[HSE06+D3(BJ)] NbZr3Te8 (space group R-3m), Al_Nb center, 1/4 substitution: substitutional energy = 0.84 eV
[MS1] 4H-tin disulfide, I_S center (site 2 of 2), 1/16 substitution (remark: doubtful: it includes the strain energy of another functional's geometry): substitutional energy = 0.78 eV
[PET-OMAD-S (machine-learned potential)] AgAl (space group Fmm2), Pb substituting for Ag (site 2 of 4), 1 in 12: substitutional energy = 1.47 eV
[r2SCAN] Al5GaAs5Sb (space group P3m1), Te_Sb center, 1/4 substitution (remark: doubtful): substitutional energy = 0.23 eV
[PBEsol] hafnium tungstate (space group P-3m1), Ta_W center, 1/6 substitution: substitutional energy = 0.83 eV
[r²SCAN+rVV10] WMo2VTe8 (space group P-6m2), Sb substituting for W, 1 in 4 (remark: doubtful): substitutional energy = 2.63 eV
[r2SCAN] L12 Pt3Ti (space group Pm-3m), Ba_Ti center, 1/8 substitution (remark: doubtful): substitutional energy = 3.21 eV
[optB88-vdW] Zn7Pd2Zr3 (space group C2/m), W_Zr center (15-fold site), 1/9 substitution (remark: doubtful: it includes the strain energy of another functional's geometry): substitutional energy = 1.37 eV
[PET-MAD-S 1.6+D3(BJ) (machine-learned potential)] Sb2SeTe2 (space group P-1), Br_Se center (6-fold site), 1/6 substitution: substitutional energy = -0.29 eV
[LAK] InTi4MgC2 (space group P-6m2), Pb_Mg center, 1/4 substitution (remark: doubtful: it includes the strain energy of another functional's geometry): substitutional energy = -0.91 eV
[SOGGA] MgO2 (space group Pa-3), Se substituting for O, 1 in 32: substitutional energy = 3.15 eV
[PBEsol] Sn6InCuAu4 (space group R3), Pt_Au center (site 1 of 4), 1/8 substitution: substitutional energy = -0.82 eV
[r2SCAN] Pd7La (space group Fm-3m), Zr_La center, 1/4 substitution: substitutional energy = -0.37 eV
[LDA] IrSF (space group R3m), I_S center, 1/16 substitution (remark: doubtful: it includes the strain energy of another functional's geometry): substitutional energy = 2.36 eV
[PBEsol] Al3GaIn2Sb6 (space group P1), Pb_Al center (site 1 of 2), 1/9 substitution (remark: doubtful): substitutional energy = 1.03 eV
[LDA] PtRb3H5 (space group P4/mbm), Au_Pt center, 1/4 substitution (remark: doubtful: it includes the strain energy of another functional's geometry): substitutional energy = 2.20 eV
[PBEsol] SnGe2Si9 (space group Cm), Pb_Sn center, 1/4 substitution (remark: doubtful: it relaxed to a cell whose proportions differ from the given one's by over 8%): substitutional energy = 0.79 eV
[LDA] Al3GaSc2N6 (space group P4mm), Y_Sc center (site 1 of 2), 1/8 substitution (remark: doubtful: it includes the strain energy of another functional's geometry): substitutional energy = 1.89 eV
[r2SCAN] antiperovskite Ba3SnO (space group Pm-3m), N substituting for O, 1 in 8 (remark: doubtful): substitutional energy = 4.06 eV
[HSE06] Cu2AgAu4 (space group Pbam), Li_Au center (12-fold site), 1/16 substitution: substitutional energy = -0.94 eV
[HSE06] Au2Sb (space group P63/mmc), Si_Sb center, 1/8 substitution: substitutional energy = 0.51 eV
[HSE06] SnInSb (space group R3m), Tl_In center (site 1 of 2), 1/8 substitution: substitutional energy = -0.01 eV
[BLYP+D3(BJ)] ordered InP0.4As0.6 (space group C2), N_P center, 1/6 substitution (remark: doubtful: it includes the strain energy of another functional's geometry): substitutional energy = 0.70 eV
[PBEsol] IrTa (space group Pmma), Ge_Ir center (site 1 of 2), 1/12 substitution: substitutional energy = 0.98 eV
[BEEF-vdW] ordered Hf1.5Zr0.5C (space group R-3m), Nb_Hf center, 1/12 substitution (remark: doubtful: it includes the strain energy of another functional's geometry): substitutional energy = 0.40 eV
[r2SCAN] CuCoCa2N2 (space group Pmmm), Ni_Co center, 1/4 substitution: substitutional energy = -0.06 eV
[PBEsol] Ir2TaZrSi2 (space group P21/m), Ge_Si center (9-fold site), 1/8 substitution: substitutional energy = 0.90 eV
[r2SCAN] WGe2 (space group I4/mmm), Li substituting for Ge, 1 in 18 (remark: doubtful: it includes the strain energy of another functional's geometry): substitutional energy = -0.22 eV
[GAM] palladinite (palladium oxide), P_O center, 1/16 substitution: substitutional energy = 0.47 eV
[MACE-MPA-0 (machine-learned potential)] Sc6In2O (space group Fm-3m), Pb substituting for In, 1 in 8: substitutional energy = 0.20 eV
[PBEsol] PdZrSi (space group Pnma), Li_Pd center, 1/8 substitution: substitutional energy = 1.57 eV
[optB88-vdW] Rh2CuSi (space group Fm-3m), Zn substituting for Cu, 1 in 8 (remark: doubtful: it includes the strain energy of another functional's geometry): substitutional energy = -0.70 eV